First-principles data

We ran r2SCAN+rVV10 on an isolated slab with 5 metal-atom layers built from bulk Fm-3m HfO2 in the (111) orientation (after adsorption of 2 H2O per 44 Å² on each of the two surfaces) (remark: not checked against measurements; the film left that phase as it relaxed, and what it became depends on the search; sensitive to the arrangement of H) and found that its cation Bader charge averaged over cation layer 1 (layer 1 at the face with the higher vacuum level) is 2.66 e, its cation Bader charge averaged over cation layer 2 (layer 1 at the face with the higher vacuum level) is 2.66 e, its cation Bader charge averaged over cation layer 3 (layer 1 at the face with the higher vacuum level) is 2.66 e, its cation Bader charge averaged over cation layer 4 (layer 1 at the face with the higher vacuum level) is 2.66 e and its cation Bader charge averaged over cation layer 5 (layer 1 at the face with the higher vacuum level) is 2.65 e.
We ran r2SCAN+rVV10 on a free-standing (101) film of 6 cation layers cut from rutile (P42/mnm) TiO2 (2×1 cell, with 1 × (3 O replaced by 2 N) on each face per 50 Å² cell) (remark: not checked against measurements) and found that its average net cation charge from Bader analysis in cation layer 1 from the surface, mean of both surfaces is 2.21 e, its average net cation charge from Bader analysis in cation layer 2 from the surface, mean of both surfaces is 2.29 e and its average net cation charge from Bader analysis in cation layer 3 from the surface, mean of both surfaces is 2.35 e.
When a free-standing 4-cation-layer film of hexagonal P-3m1 La2O3 with (0001) faces (3 oxygen each replaced by 2 fluorine on each side per 53 Å² cell, 2×2 in-plane supercell, Miller indices from a 3.9×3.9×6.1 Å cell) is calculated with r2SCAN+rVV10 (remark: not checked against measurements; the film left that phase as it relaxed, and what it became depends on the search; the phase may yet survive in DFT), the average net cation charge from Bader analysis in cation layer 1 from the surface, mean of both surfaces is 2.19 e and the average net cation charge from Bader analysis in cation layer 2 from the surface, mean of both surfaces is 2.12 e.